GeO2(110) (rutile, initially clean) following 1:2 O-to-F exchange of 8.4 O/nm², 1.07 nm² cell
functional: r2SCAN+rVV10
remark: sensitive to the slab's thickness
number of broken back bonds in the cell: 0

fluorinated h-La2O3(0001) with F, rearranged, at 1.7 adsorbed HF per nm², 1.20 nm² cell
functional: r2SCAN+rVV10
remark: a rebuilt layer, which a real surface needn't reach
number of broken back bonds in the cell: 4

initially unpassivated palladium (111) surface with oxygen adsorbed to an areal density of 22.9 atoms/nm², 0.79 nm² cell
functional: r2SCAN+rVV10
remark: a rebuilt layer, which a real surface needn't reach; its electronic state is in doubt; r2SCAN+rVV10's magnetism here may be an artefact
number of broken back bonds in the cell: 45

Br-exchanged β-Si3N4(10-10) (initially 4.5 NH2 and 4.5 NH per nm², 3.0 NH2 per nm² replaced by Br), 1.32 nm² cell
functional: r2SCAN+rVV10
number of broken back bonds in the cell: 0

H-terminated Ge(100)-(2×1), one H per dimer atom, after substituting Br for 6.3 H per nm², 1.28 nm² cell
functional: r2SCAN+rVV10
number of broken back bonds in the cell: 0

initially unpassivated molybdenum (211) surface with nitrogen adsorbed to an areal density of 6.2 atoms/nm², 0.97 nm² cell
functional: r2SCAN+rVV10
remark: r2SCAN+rVV10's magnetism here may be an artefact
number of broken back bonds in the cell: 0

α-quartz SiO2(10-10) with 7.6 vicinal silanols per nm², after adsorbing 1.5 HF per nm², 1.31 nm² cell
functional: r2SCAN+rVV10
number of broken back bonds in the cell: 0